DFT results

At the ωB97X-D3(BJ) level, the reactant complex of the gas-phase reaction HfCpCl3 + Si(OCH3)(OSiH3)3 → Hf(OSi(OSiH3)3)CpCl2 + CH3Cl (singlet; second reactant: a molecular model of a methoxy group; surface modeled: silica) shows a scissile Hf–Cl bond distance of 2.48 Å, a Hf-Cl MBO (bond broken on reaction) of 0.92, a scissile C–O bond distance of 1.44 Å, a C-O MBO (bond broken on reaction) of 0.83, a Hf-O bond distance (bond that forms during the reaction) of 2.34 Å and a hafnium-oxygen bond order from Mayer analysis for the bond that the reaction forms of 0.27.

At the hybrid DFT (HSE06) level, Al incorporated on the Si sublattice paired with a H interstitial (Al_Si–H_i) in α-quartz SiO2 (charge -1, spin 1/2, about C1 symmetry, nucleus: O with 2 Si at 1.60 to 1.61 Å, 2.34 Å from the atom with the most spin) (remark: this charge is never the stable one) shows a ¹⁷O HFC principal value Aii (lowest in magnitude) of -26.2 MHz, a ¹⁷O HFC principal value Aii (second largest in magnitude) of -26.3 MHz, a ¹⁷O principal hyperfine coupling constant (largest in magnitude) of -38.6 MHz and an A_iso^core(¹⁷O) of 2.54 MHz.

At the ωB97X-D3(BJ) level, gaseous BHEt2⁺ (doublet, cation of: diethylborane) shows a zero-point energy correction of 3.786 eV.

At the rev-vdW-DF2 level, RuO(PhEt) adsorbed on Ru(0001) (PhEt: ethylbenzene) shows a shortest bond from adsorbate Ru to surface Ru of 2.62 Å, a nearest surface Ru distance from adsorbate O of 2.03 Å, a max. C-C bond length (adsorbate) of 1.53 Å, a longest intra-adsorbate Ru-C bond length of 2.25 Å and a Ru-O bond length of the adsorbed species of 2.03 Å.

According to scalar-relativistic Hartree-Fock, the hydrogen–phosphorus neutral-atom pair in isolation (lowest electronic state found, classical scattering, repulsive part of the potential, vs. center-of-mass energy) (remark: not checked against measurements) has a cross section for momentum transfer at an energy of 100 eV of 0.741 Å², a cross section for momentum transfer at an energy of 300 eV of 0.270 Å², a cross section for momentum transfer at an energy of 1000 eV of 0.0738 Å² and a cross section for momentum transfer at an energy of 3000 eV of 0.0187 Å².

At the PBEsol on HSE06 geometries level, an oxygen–silicon divacancy (V_O–V_Si) in zircon-type HfSiO4 (charge -1, spin 1/2, about C1 symmetry, nucleus: Hf with 8 O at 2.05 to 2.27 Å, 2.05 Å from the atom with the most spin) (remark: this charge is never the stable one) shows a spin density integrated over the atom's Voronoi cell of 0.000 electrons.

According to one-shot HSE06 on r²SCAN+rVV10 orbitals and geometries, a freestanding (001)-oriented Hf0.5Zr0.5O2 thin film 6 cation layers thick, cut from the ferroelectric orthorhombic Pca2_1 phase (polar axis c, Hf and Zr in alternate planes, 1×2 cell, with 2 × (OH⁻ added on the positive face and H⁺ added on the negative face), doped with 2 N for O and 1 O vacancy per 53 Å² cell, dopants in the outermost cation layer at the polarization's negative face) (remark: not checked against measurements; includes a lasting rearrangement of the host; sensitive to the arrangement of H; the k-mesh can miss a band edge) has an ionization potential of the positively poled surface of 7.14 eV, an ionisation potential at the negatively polarised face of 7.23 eV, a P+ surface electron affinity of 2.24 eV, an electron affinity E_vac − EC on the side with negative bound polarization charge of 2.33 eV and a computed electronic band gap (counting any surface states) of 4.9 eV.

At the DFT-PBEsol level, the band of the Al-F stretch of F bonded to Al (mixed with the motion of the slab's own bonds; 7 modes per cell) on fluorinated α-Al2O3(0001), with 5.1 terminal F and 5.1 bridging F per nm² (1.4 nm² surface cell) (remark: not checked against measurements; rough, from few k-points) shows a total in-plane IR intensity per cell (both components added) of 46 km/mol.

At the ωB97X-D3(BJ) level, gaseous SnF(NH2)⁺ (doublet, cation of: amidofluorotin) shows a zero-point energy correction of 0.675 eV, a lowest harmonic vibrational frequency of 168 cm⁻¹ and a largest harmonic wavenumber of 3532 cm⁻¹.

At the optB88-vdW on rev-vdW-DF2 geometries level, an ordered monolayer of the alcohol C10H5F17O (R-OH → RO* + H*, R = 1H,1H,2H,2H-perfluorodecyl, H* on a surface anion) on bare Cu2O(111) (1.61 molecules per nm², 1 per cell) (remark: not checked against measurements; a non-stoichiometric surface may be more stable; protons moved, so the layer isn't quite the equation's product; includes a rearrangement of the surface; the reference surface relaxed to a lower form) shows an energy change per molecule on reaction of the gas with the uncoated surface (negative if energy is released) of -2.24 eV.

According to ωB97M-V//PBE0-D3(BJ), the gas-phase reaction NbCl5 + HF → NbFCl4 + HCl (remark: not checked against measurements) has a ΔH_rxn at 298 K of -31.8 kJ mol⁻¹, a reaction Gibbs energy, ΔrG, at T = 298 K and p = 1 bar of -35 kJ mol⁻¹, a reaction Gibbs energy, ΔrG, at T = 500 K and p = 1 bar of -37 kJ mol⁻¹ and a reaction Gibbs energy, ΔrG, at T = 700 K and p = 1 bar of -39 kJ mol⁻¹.

According to DFT-PBEsol, monolayer Ga2Se3 in the α-In2Se3 structure (at -2% biaxial strain, in a form that is polar, but stacked as AbBaC, on the polar form's lattice) (remark: not checked against measurements; the gap closes away from the polar form, so it's sensitive to the k-mesh) has a total energy referenced to the polar state of 16.53 meV per 5-atom cell.

According to ωB97X-D3(BJ), gaseous CF2=CFCH=CH2⁻ (doublet, anion of: 1,1,2-trifluoro-1,3-butadiene) has a net charge on the CH2 group from Hirshfeld population analysis of -0.25 e, a net charge on the CH group from Hirshfeld population analysis of -0.12 e, a Hirshfeld charge on each C atom that bears no H of -0.10 e, a lowest F Hirshfeld atomic charge of -0.17 e, a highest net charge on an individual fluorine atom from Hirshfeld population analysis of -0.12 e and an unpaired spin population on the CH2 group from Hirshfeld analysis of 0.31.

At the hybrid DFT (HSE06) level, an N vacancy near the interface of Si3N4 on Si(001) (3.3 Å into the amorphous Si3N4 from interface 2, at a site bonded to 3 Si) (remark: one site in one model; this method missed its lab check) shows an isotropic 29Si hyperfine parameter at the most spin-polarized atom in charge state 0 of -528.1 MHz.

According to ωB97X-D3(BJ), gaseous ZrCl4(OH2)⁻ (doublet, anion of: aquatetrachlorozirconium) has a net atomic charge of zirconium in the Hirshfeld scheme of 0.32 e, a lowest Cl Hirshfeld atomic charge of -0.36 e, a highest net charge on an individual chlorine atom from Hirshfeld population analysis of -0.33 e, a Hirshfeld charge on the aqua ligand of 0.08 e, a Zr Hirshfeld spin population of 0.82 and a minimum Hirshfeld atomic spin population ρs(Cl) of 0.02.

According to rev-vdW-DF2//r²SCAN+rVV10, the reaction O-H* + MoO2Cl2 → O-MoO2Cl* + HCl (first ligand exchange) on hydroxylated cubic bixbyite Y2O3(111) with 3.1 bridging OH groups per nm² (1.94 nm² supercell) (remark: r2SCAN+rVV10 missed its lab check on barriers; a higher saddle may lie on the way; a lower path may exist) has a forward reaction barrier from the adsorbed state of 1.75 eV, a TS energy vs. separated reactants of -0.86 eV and a reverse activation barrier measured from the adsorbed final state of 0.49 eV.

According to DFT-PBEsol, polar o-Hf0.5Zr0.5O2 co-doped on the cation sublattice with In (3.12%) and Ta (3.12%) (unstressed, a single quasi-random Hf15Zr15InTaO64 supercell, uniform P reversal in which polar and spacer layers trade places) (remark: not checked against measurements) has a reaction energy of polarization switching, E_final − E_initial, without dopant rearrangement of -0.5 meV per formula unit and a Ps = ΔP/2 along the c axis of 54.2 μC/cm².

At the HSE06 ΔSCF on r²SCAN+rVV10 geometries level, an Al atom (in C4H10Al; bonded to 2 C, and to 2 Si of the surface) of reacted AlEt3 (split into C4H10Al (on Si) and C2H5 (on Si)) on adsorbate-free Si(100) with buckled Si-Si dimers in a p(2×2) arrangement (adsorbate coverage of 0.85 per nm²) (remark: its lab check passed, but had no case like this; its calibration, in a metal, may not carry over; other products may be lower) shows an Al 2p3/2 core-level binding energy (CLBE, from the surface's pre-adsorption vacuum level, aligned to one measured peak) of 77.11 eV.

According to LDA on r²SCAN geometries, the (6,2) 2SSF on (0001) in SiC in P63mc (polytype 4H (Ramsdell), Zhdanov stacking sequence running towards the Si face) (remark: not checked against measurements) has a fault energy per unit area of 18.6 mJ/m².

According to PBE0-D3(BJ)//ωB97X-D3(BJ), the gas-phase dissociative electron attachment e⁻ + TaMeCl3 → TaMeCl2 + Cl⁻ (remark: not checked against measurements; a ground state's spin is unsure) has a thermochemical threshold at 0 K of 1.10 eV.

According to r²SCAN+rVV10, the etch step *OH + *OH → *O + H2O(g) (H2O forming from OH and a neighbouring OH; once the site has reacted with 2 HF) on uncovered (110) surface of TiO2 in the rutile structure (1.15 nm² supercell) (remark: not checked against measurements; other bonds change too; sensitive to the slab's thickness; the initial surface may have a lower form) has a reaction energy to separated products at the most favorable site found of 1.23 eV.

At the r²SCAN ΔSCF level, an O atom (neighbours Ga at 1.89 Å (which has 4 O), Zn at 1.97 Å (4 O), Zn at 2.01 Å (4 O), Zn at 2.04 Å (4 O); 2.21 Å from the defect) at an O vacancy (charge +2; the missing O was bonded to 2 Ga and 1 Zn; nearest metals Ga at 1.7 Å, Zn at 1.9 Å, Ga at 1.9 Å, Zn at 3.3 Å and In at 3.3 Å) in amorphous oxide with a metal composition of In:Ga:Zn = 1:1:2 (remark: not checked against measurements; a learned potential made the glass; the structure isn't a minimum in HSE06; includes a lasting rearrangement of the glass; without the cell's charged background, about 0.2 eV higher per unit of positive charge) shows an O 1s chemical shift in binding energy, referenced to the average of all O sites in the defect-free film of 0.94 eV.

According to rev-vdW-DF2, C2H5 adsorbed on W(110) (supercell area of 1.14 nm²) has a Φ at 5.3 adsorbates per nm² of 3.18 eV, an average net Bader charge on each adsorbate at 5.3 nm^-2 of -0.55 e, a Φ at 6.1 adsorbates per nm² of 3.21 eV, an average net Bader charge on each adsorbate at 6.1 nm^-2 of -0.53 e, a Φ at 7.9 adsorbates per nm² of 3.23 eV and an average net Bader charge on each adsorbate at 7.9 nm^-2 of -0.50 e.

According to DFT (r2SCAN), interstitial F in an amorphous HfO2 stack with W(110) electrodes on both sides and 6.2 extra O per nm² (2.2 angstrom from the electrode's outer atomic plane at interface no. 1, 8.8×10¹³ per square centimetre) (remark: one site in one model; not checked against measurements) has a defect formation energy at the electrode Fermi level, referenced to F2 molecules of -4.18 eV.